* NaMg3N in P63/mmc: DFT-PBEsol electrical resistivity of a square nanowire 8 nm wide at 300 K 46.2 micro-ohm cm
* La2AlSi in Amm2: DFT-PBEsol electrical resistivity of a square nanowire 8 nm wide at 300 K 60.3 micro-ohm cm
* tetragonal PbCa in No. 123: DFT-PBEsol electrical resistivity of a square nanowire 8 nm wide at 300 K 17.8 micro-ohm cm
* KLi2Pd3 in P6/mmm: DFT-PBEsol electrical resistivity of a square nanowire 8 nm wide at 300 K 14.1 micro-ohm cm
* Li2MgGa in F-43m: DFT-PBEsol electrical resistivity of a square nanowire 8 nm wide at 300 K 23.0 micro-ohm cm, density × phonon-limited electrical resistivity at 300 K 24.1 μΩ cm g/cm³
* KHgBi in F-43m: DFT-PBEsol electrical resistivity of a square nanowire 8 nm wide at 300 K 155.9 micro-ohm cm
* trigonal Al2GaPt2 in No. 164: DFT-PBEsol electrical resistivity of a square nanowire 8 nm wide at 300 K 20.4 micro-ohm cm
* ζ-Ta4C3 in No. 166: DFT-PBEsol electrical resistivity of a square nanowire 8 nm wide at 300 K 38.1 micro-ohm cm
* tetragonal Cd2CsSb2 in No. 139: DFT-PBEsol electrical resistivity of a square nanowire 8 nm wide at 300 K 58.3 micro-ohm cm
* ScAsTe in P4/nmm: DFT-PBEsol electrical resistivity of a square nanowire 8 nm wide at 300 K 42.5 micro-ohm cm
* rhombohedral PtBa2 in No. 166: DFT-PBEsol electrical resistivity of a square nanowire 8 nm wide at 300 K 63.6 micro-ohm cm
* CaMgH in P4/nmm: DFT-PBEsol electrical resistivity of a square nanowire 8 nm wide at 300 K 21.8 micro-ohm cm, density × phonon-limited electrical resistivity at 300 K 33.4 μΩ cm g/cm³
* AgAl4 in P-3m1: DFT-PBEsol electrical resistivity of a square nanowire 8 nm wide at 300 K 11.3 micro-ohm cm
* rhombohedral Ba2P in No. 166: DFT-PBEsol electrical resistivity of a square nanowire 8 nm wide at 300 K 58.2 micro-ohm cm
* orthorhombic ThCaB2N2 in No. 38: DFT-PBEsol electrical resistivity of a square nanowire 8 nm wide at 300 K 27.1 micro-ohm cm
* δ-yttrium(II) hydride in No. 225: DFT-PBEsol electrical resistivity of a square nanowire 8 nm wide at 300 K 23.2 micro-ohm cm, density × phonon-limited electrical resistivity at 300 K 55.1 μΩ cm g/cm³
* tetragonal CoSrSi in No. 129: DFT-PBEsol electrical resistivity of a square nanowire 8 nm wide at 300 K 29.2 micro-ohm cm
* cubic AlMgLi2 in No. 216: DFT-PBEsol electrical resistivity of a square nanowire 8 nm wide at 300 K 21.4 micro-ohm cm
* tetragonal In5RhCa in No. 123: DFT-PBEsol electrical resistivity of a square nanowire 8 nm wide at 300 K 29.1 micro-ohm cm
* rhombohedral Th2PPo in No. 166: DFT-PBEsol electrical resistivity of a square nanowire 8 nm wide at 300 K 30.3 micro-ohm cm
* cubic Ru3ThC in No. 221: DFT-PBEsol electrical resistivity of a square nanowire 8 nm wide at 300 K 31.2 micro-ohm cm
* CsCl-type TlTb: DFT-PBEsol electrical resistivity of a square nanowire 8 nm wide at 300 K 58.3 micro-ohm cm
* tetragonal ThPtTe in No. 129: DFT-PBEsol electrical resistivity of a square nanowire 8 nm wide at 300 K 43.7 micro-ohm cm
* ThGeSe in I4/mmm: DFT-PBEsol electrical resistivity of a square nanowire 8 nm wide at 300 K 46.3 micro-ohm cm